Computed values

* Na2PbSn [R3m]: r2SCAN+rVV10 magnetic moment 0.00 μB/atom
* hexagonal MgPtSn [P6₃mc]: DFT-r2SCAN theoretical density 9.35 g/cm3, formation energy ΔE_cp relative to the most competing phases 142 meV atom⁻¹, cohesive energy (E_coh) 4.14 eV/atom, DOS at E_F 0.34 per eV per atom
* Ca(OH)2 [P-3m1]: the Bethe-Salpeter equation (on r2SCAN's bands, from G0W0's gap) computed lowest dipole-allowed excitonic transition energy (using the G_0W_0 gap) 6.73 eV
* tetragonal NaPdTl₂ [P4/mmm]: DFT-r2SCAN magnetic moment 0.00 μB/atom